SrMg6Ge2 [P4/mmm], As substituting for Ge, 1 in 8 / PET-OMAD-S (machine-learned potential) / substitution energy: -0.58 eV
BaAuIn2Si [I4mm], (100) surface, 6.9 Å film / DFT (r2SCAN) / density of states within about 0.2 eV of the Fermi level: 0.427 states/eV per atom
Co₂Pt₅Ni₃ [C2/m] / DFT (PBEsol) / lattice constant a: 8.149 Å / lattice constant b: 3.783 Å / lattice constant c: 8.376 Å / density: 16.34 g/cm³ / mean distance to the nearest neighbour: 2.605 Å / β of the conventional cell: 92.22 °
Mn₂FeB₂ [P4/mbm], (1 0 1)-oriented surface, 6.4 Å film / hybrid DFT (HSE06) / density of states within about 0.2 eV of the Fermi level: 0.297 states/eV per atom / spin polarisation near the Fermi level: 6.47 % / largest spin moment on one atom: 3.653 μB
YPt₄Ge [Pmma] / PET-OMAD-S (machine-learned potential) / bulk modulus: 178 GPa
Ti₃Pt₃Ge₂Si [Imm2], (1 0 0)-oriented surface, 8.3 Å film / TM / ionization potential: 4.32 eV
Mg₅Pt₃ [I4/mcm] / r2SCAN+SOC (remark: doubtful: it includes the strain energy of another functional's geometry) / energy of formation: -0.70 eV per atom
Ca₃YAu₄ [Im3̄m], substitutional Mg impurity at the Ca site (MgCa), 1 in 12 / DFT (r2SCAN) / substitution energy: 0.68 eV
PdPt₂F₉ [P321] / r2SCAN-L / calculated band gap: 0.00 eV
Pd₂AgSe₄ [Fd3̄m], neutral antisite Ag on the Se sublattice (AgSe), 56-atom cell / SCAN+rVV10 / density of states within about 0.4 eV of the Fermi level: 0.471 states/eV per atom
ScSe [P6₃/mmc], (112̄0)-oriented surface, 3.7 Å film / vdW-DF-cx / calculated band gap: 0.00 eV
YAlCO [R3̄m] / MACE-MPA-0 (machine-learned potential) (remark: without LO-TO splitting) / top optical phonon: 653 cm⁻¹